Formula & Symmetry & System & Method & Result \\
\hline
cubic Laves phase Rh2Sr & - & - & DFT (PBEsol) & mean density of states in a window of roughly ±0.2 eV centred on EF 1.130 states/eV per atom; Drude plasma energy ħω_p averaged over directions 4.199 eV; (ρλ)_avg over directions 9.539 10⁻¹⁶ Ω m² \\
Al2InP2As & I-4m2 & -1.5% biaxial strain parallel to (001) & DFT (PBEsol) & out-of-plane strain ε⊥ for the (001) orientation 1.574 % \\